At the SevenNet-l3i5 (machine-learned potential) level, trigonal Co₃Ni₅Si₄ in No. 156 shows a single-crystal elastic constant C44 of 47.16 GPa, a ν_H of 0.394, a longitudinal acoustic velocity (polycrystalline average) of 6.279 km/s, an aggregate shear-wave velocity V_S of 2.623 km/s and an elastic-constant Debye temperature T_D of 398.5 K.

According to GGA-PBEsol, orthorhombic PdNi₂AuIn₂ in No. 65 has a heat of formation of -0.11 eV/atom.

At the LDA level, WMg6 in Fm-3m shows a heat of formation of 0.35 eV/atom.

According to SevenNet-l3i5 (machine-learned potential), Cr4HfSe8 in P-3m1 (remark: without LO-TO splitting) has an ω_max(Γ) of 289 1/cm.